Calculated properties

We ran transition-state theory on r2SCAN+rVV10 on the reaction O-W(NtBu)2(NMe2)* + H2S → O-W(NtBu)2(SH)* + HNMe2 (co-reactant's ligand exchange; following O-H* + W(NtBu)2(NMe2)2 → O-W(NtBu)2(NMe2)* + HNMe2; the grafted W is bonded to one O of the surface) on α-cristobalite SiO2(101) slab with 4.9 single Si–OH groups per square nanometer of surface (periodic cell with a 1.63 nm² cross section) (remark: this method missed its lab check on barriers; a lower path may exist) and found that its log10 surface reaction rate constant (s⁻¹, from the adsorbed state, 300 °C) is 4.1 and its log10 surface reaction rate constant (s⁻¹, from the adsorbed state, 400 °C) is 5.3. When an O atom (bonded to 2 In and 1 Ga; 3.14 Å from the defect) at an O vacancy with one H 2.8 Å away (charge -1; as H on metal; the missing O was bonded to 4 In; the metals nearest to the vacant site are In at 1.7 Å, In at 2.0 Å, In at 2.2 Å, In at 2.4 Å and Ga at 3.4 Å) in amorphous In-Ga-Zn-O (In:Ga:Zn = 3:2:1) is calculated with LAK on r2SCAN geometries (remark: such values missed their lab check; a learned potential made the glass; it may ionize in a larger cell; metals trap two of the electrons, and in HSE06 such forms are almost never as stable as charge +1), the C_Q(¹⁷O) is 4.43 MHz. When F on C's site next to Sc on Si's site in 4H-SiC (P63mc) (4H polytype, charge +2, on the C site with 4 Si at 1.88 to 1.90 Å and the Si site with 4 C at 1.88 to 1.89 Å, atom: C with 3 Si at 1.83 to 1.84 Å and 1 Sc at 2.08 Å, 2.1 Å from the defect) is calculated with r2SCAN, the ground-state Bader charge of C is -2.60 e and the defect-induced change in the Bader charge on carbon is 0.13 e. We ran optB86b-vdW on r2SCAN geometries on zirconium-site indium in ZrB2 (P6/mmm, No. 191) (remark: not checked against measurements; may not be converged with the cell's size) and found that its solution energy of In relative to bulk In and bulk Zr is 5.73 eV. We ran r2SCAN on phosphorus-site carbon complexed with indium-site cadmium in zinc-blende InP (F-43m, No. 216) (charge -1, C3v symmetry, local vibrational mode: the highest of 2, 2-fold degenerate) (remark: may depend on the cell's size and k-points) and found that its kinetic energy distribution (KED) fraction for the C atom in the defect is 0.95. We ran LAK on r2SCAN geometries on an O atom (bonded to 1 In, 1 Ga and 1 Zn; 3.20 Å from the defect) at an O vacancy (charge +2; the missing O was bonded to 2 Ga and 1 Zn; nearest metals Zn at 2.2 Å, In at 2.5 Å, Ga at 2.7 Å, Ga at 3.0 Å and Zn at 3.2 Å) in amorphous In-Ga-Zn-O (In:Ga:Zn = 2:3:1) (remark: such values missed their lab check; a learned potential made the glass) and found that its C_Q(¹⁷O) is 5.64 MHz. We ran HSE06 on oxygen-site sulfur in ZrHfO4 (Pc, No. 7) (polar orthorhombic phase, Hf and Zr in alternate (001) planes, charge +3, spin 1/2, on the O site with 2 Hf and 1 Zr at a mean 2.11 Å, about C1 symmetry, nucleus: Zr with 7 O at 1.97 to 2.37 Å, 4.38 Å from the atom with the most spin) (remark: this charge is never the stable one; the isotropic part is numerically unsure by about 3 MHz; the isotropic part lacks core polarization) and found that its isotropic component of the ⁹¹Zr hyperfine tensor is -4.52 MHz. When hafnium-site barium complexed with an oxygen monovacancy in monoclinic HfO2 (P21/c, No. 14) (charge -3, spin 1/2, on the O site with 3 Hf at a mean 2.08 Å, about C1 symmetry, nucleus: O with 4 Hf at 2.13 to 2.23 Å, 5.32 Å from the atom with the most spin) is calculated with PBEsol on HSE06 geometries, the Fermi contact hyperfine coupling a_iso of ¹⁷O is -10.3 MHz, the ¹⁷O dipolar hyperfine coupling T (A∥ = a_iso + 2T) is -0.77 MHz, the e²qQ/h for ¹⁷O is -1.04 MHz and the spin density integrated over the atom's Voronoi cell is 0.007 electrons. When the gas-phase DEA channel NbCl5(thf) + e⁻ → NbCl5⁻ + THF (thf: tetrahydrofuran) is calculated with B2GP-PLYP-D3(BJ)//ωB97X-D3(BJ) (remark: not checked against measurements), the Eth (thermochemical, 0 K) is -1.99 eV. When an isolated [0001] wire in vacuum, 0.59 nm in diameter, of Al3Ni2 (P-3m1, No. 164) (Al6Ni4 per period, 10 atoms in total) is calculated with r2SCAN, the average relaxation-induced bond strain with respect to the ideal as-cut geometry is -1.6 % and the maximum transverse internuclear separation d_max in the wire is 4.5 Å. When a silicon interstitial in rock-salt PbSe is calculated with DD-RSH-CAM, the shortest Si–Se bond length, q = +4 is 2.29 Å and the shortest Si–Se bond length, q = +2 is 2.31 Å. We ran optB88-vdW//rev-vdW-DF2 on C2H5 on I-precovered Rh(111) (5.0 I/nm²) (simulation cell of 1.01 nm² in the surface plane) (remark: the same calculation in rev-vdW-DF2 missed its lab check on clean surfaces) and found that its formation energy w.r.t. CH4(g) + H2(g) is 1.46 eV and its change in adsorption energy relative to the clean surface (positive = weaker binding) is 0.55 eV.